{"formula": "ordered In0.25Ga0.75As0.25Sb0.75", "sg": "Pm, no. 6", "case": "tellurium incorporated on the antimony sublattice (site 2 of 3), 1-in-12 replacement", "xc": "HSE06", "substitution energy [eV]": 0.03}
{"formula": "L10 AuCu", "case": "cobalt incorporated on the gold sublattice, 1-in-16 replacement", "xc": "r2SCAN", "substitution energy [eV]": 0.89}
{"formula": "α-Cu3V2O8", "sg": "P-1, no. 2", "case": "carbon incorporated on the oxygen sublattice (site 2 of 4), 1-in-16 replacement", "xc": "r2SCAN", "substitution energy [eV]": 4.68}
{"formula": "L12 NbRu3", "sg": "Pm-3m", "case": "Lu substituting for Nb, 1 in 8", "xc": "optB88-vdW", "remark": "doubtful: it includes the strain energy of another functional's geometry", "substitution energy [eV]": 0.63}
{"formula": "GeBi2Te4", "sg": "R-3m, no. 166", "case": "silicon incorporated on the bismuth sublattice, 1-in-8 replacement", "xc": "r2SCAN+rVV10", "substitution energy [eV]": 1.27}
{"formula": "NbSn3S8", "sg": "P3m1, no. 156", "case": "antimony incorporated on the sulfur sublattice (site 3 of 8), 1-in-24 replacement", "xc": "LDA", "remark": "doubtful: it includes the strain energy of another functional's geometry", "substitution energy [eV]": 2.24}
{"formula": "PtZn3", "sg": "Pmmn, no. 59", "case": "palladium incorporated on the platinum sublattice, 1-in-8 replacement", "xc": "r2SCAN+rVV10", "substitution energy [eV]": 0.23}
{"formula": "Ni6SnSe2", "sg": "Cm, no. 8", "case": "indium incorporated on the tin sublattice, 1-in-4 replacement", "xc": "r2SCAN", "substitution energy [eV]": 0.17}